First-principles data

We ran r2SCAN on Ba3HfTiMnO9 (P3m1) and found that its lattice constant a is 5.676 Å, its lattice constant c is 6.961 Å, its density is 7.160 g/cm³ and its mean distance to the nearest neighbour is 2.134 Å. We ran r2SCAN on SrCuSb2 (P4/nmm, tetragonal) (using the CaCuSb2 cell parameters) and found that its density of states within about 0.2 eV of the Fermi level is 0.426 states/eV per atom. When MoTiSSe3 (Pm, monoclinic) is calculated with PBEsol+DMFT, the largest lasting moment of a d shell in the paramagnet is 0.388 μB, the largest instantaneous moment of a d shell is 1.849 μB and the mass enhancement of the quasiparticles is 1.243. We ran HSE06 on ScRh4Ga3 (R-3m, rhombohedral) and found that its lowest optical phonon at the zone centre (negative if imaginary) is 120.4 cm⁻¹.